Computed values

Calculations on Zn-Zr co-doped h-BN-like AlN (25% Zn, 25% Zr of cation sites), constrained to be planar (unstressed, disorder represented by a single Al$_{24}$Zn$_{12}$Zr$_{12}$N$_{48}$ quasirandom cell) with HSE06 on r2SCAN+rVV10 geometries (remark: not checked against measurements) yield an energy relative to the wurtzite phase of 117.5 meV per formula unit. Calculations on sphalerite-type Al$_{0.67}$Sc$_{0.33}$N with Gd occupying 16.7% of the cation sublattice (unstressed, disorder represented by a single Al$_{24}$Sc$_{16}$Gd$_{8}$N$_{48}$ quasirandom cell) with LDA (remark: not checked against measurements) yield an energy relative to the wurtzite phase of 145.3 meV per formula unit. Calculations on zinc blende AlN with Y on 8.33% of the cation sites (stress-free, one quasi-random Al44Y4N48 cell) with PBEsol (remark: not checked against measurements) yield an energy relative to the wurtzite phase of 83.6 meV per formula unit. With LDA, we obtain for zinc blende Al0.67Sc0.33N with Ca on 6.25% of the cation sites and compensating vacancies on 2.08% of the N sites (stress-free, one quasi-random Al29Sc16Ca3N47 cell) (remark: not checked against measurements) an energy relative to the wurtzite phase of 140.2 meV per formula unit.